Formula & Symmetry & lab value & Theory & Formation energy [eV/atom] \\
\hline
Y2Fe12Co5 & R-3m & - & r2SCAN & -0.05 \\
Rb6SiF12 & R-3 & - & r2SCAN & -2.78 \\
Rb3CeAc2Te6 & C2/m & - & r²SCAN+rVV10 & -1.73 \\
Sn4SbTe2Se & P2/m & - & r²SCAN+rVV10 & -0.22 \\
Ca3Hf2ZrAs6 & C2/m & - & r2SCAN & -1.37 \\
Ir3Zn2Ga & Cmmm & - & r2SCAN & -0.33 \\
MoCrRh6 & P4/mmm & - & r2SCAN & -0.19 \\
CaPdZnGa2 & I-4m2 & - & r2SCAN & -0.56 \\
PtPb2 & I4/mcm & - & r2SCAN & -0.17 \\
V6RhAl & Pm-3 & - & r2SCAN & -0.29 \\
Pb2CoPuO8 & P2/m & - & r2SCAN & -1.53 \\
Ag4MgMo2Te8O24 & P1 & - & r²SCAN+U & -1.25 \\
Ti2IrPt & P4/mmm & - & r2SCAN & -0.95 \\
C12H8Ag2FeN8 & C2/c & - & r²SCAN+rVV10 & 0.13 \\
Sr3NpO6 & R-3 & Sr3NpO6 (phase not stated): formation enthalpy -3125.8 kJ/mol (single crystal, 298 K) & r2SCAN & -3.26 \\
Mg14ZnCrO16 & Pmmm & - & r²SCAN+U & -2.86 \\
ZrP2Se6 & P42/m & - & r²SCAN+rVV10 & -0.58 \\
MnAgZn & P4/nmm & - & r2SCAN & -0.04 \\
Ra2PoO4 & I4/mmm & - & r2SCAN & -2.11 \\
Ca3TiTa3N8 & R-3m & - & r2SCAN & -1.46 \\
Eu3MnO6 & R-3 & - & r²SCAN+U & -2.92 \\
Sc5PdZn4 & P4/mmm & - & r2SCAN & -0.51 \\
NaMg2MnBr8 & P2/m & - & r²SCAN+U+rVV10 & -1.39 \\
TaMnSi2 & Immm & - & r2SCAN & -0.45 \\
Cu2Ta4O11 & C2/c & - & r2SCAN & -2.60 \\
CaZrGeO5 & C2/c & - & r2SCAN & -2.98 \\
Cs4La3CeS8 & R-3m & - & r²SCAN+rVV10 & -2.18 \\
KGaSe2 & C2/c & - & r²SCAN+rVV10 & -1.13 \\
Ba3PuNb2O9 & P-3m1 & - & r²SCAN+U & -3.27 \\
YRu3Si2 & P6/mmm & - & r2SCAN & -0.69 \\
GaZr4N2S & P-6m2 & - & r2SCAN & -1.54 \\
La2NiPd3As4 & P-4m2 & - & r2SCAN & -0.95 \\